{"compound": "CuCl2 (001) surface", "system": "reaction Cu* + NH3(g) → Cu(NH3)* at a top Cu atom (originally bonded to 4 Cl), lateral cell area of 1.67 nm²", "method": "r2SCAN+rVV10", "remark": "not checked against measurements; a lower magnetic state may exist", "energy of reaction for ligand uptake [eV]": -0.19}
{"compound": "five-coordinate site of α-AlF3(01-12)", "system": "reaction Al* + F* + NH3(g) → Al(NH2)* + HF(g) at a top Al atom (originally bonded to 5 F), lateral cell area of 1.92 nm²", "method": "r2SCAN+rVV10", "remark": "not checked against measurements", "energy of reaction for ligand uptake [eV]": 0.50}